Task: estimate the r2SCAN meta-GGA result for Rb2CuP3S9 in Cc.
Answer: V/N 30 Å^3/atom

Q: What does r²SCAN+rVV10 give for monoclinic B2SeS2 in Cm, #8?
A: The volumetric mass density is 2.85 g cm⁻³, the formation energy with respect to competing phases is 109 meV atom⁻¹ and the E_coh is 4.57 eV per atom.

Task: estimate the DFT (PBE) result for tetragonal Ni2SrSi2 in I4/mmm, #139.
Answer: volumetric mass density 5.15 g cm⁻³, formation energy with respect to competing phases 5 meV atom⁻¹, E_coh 4.61 eV per atom and Fermi-level density of states 0.62 per eV per atom

Q: What does r²SCAN+rVV10 give for Tl2AuPSe4 in P21/m?
A: The E_form is -0.3 eV per atom.

Task: estimate the r2SCAN meta-GGA result for rhombohedral Ga2Li5 in R-3m, #166.
Answer: net magnetization 0.0 μB/atom

Q: What does r²SCAN+U give for tetragonal NiCuTl2Cl6 in I4/m, #87?
A: The V/N is 23 Å^3/atom.

Task: estimate the DFT (PBE) result for C49 zirconium disilicide.
Answer: net magnetization 0.0 μB/atom

Task: estimate the HSE06 hybrid DFT result for monoclinic HgSi2O4Cl2 in P21/m, #11.
Answer: calculated energy band gap 4.5 eV